When an As vacancy close to the interface between Al₂O₃ and the As-terminated In₀.₅Ga₀.₅As(001) surface (6.8 Å deep in In₀.₅Ga₀.₅As, measured from interface 1 (upper As-terminated (001) face of In₀.₅Ga₀.₅As against Al₂O₃), 2 Ga + 2 In neighbours) is calculated with HISS (remark: one site in one model; shallow levels aren't counted), the stable charge state q for EF anywhere in the In₀.₅Ga₀.₅As band gap is 1 e.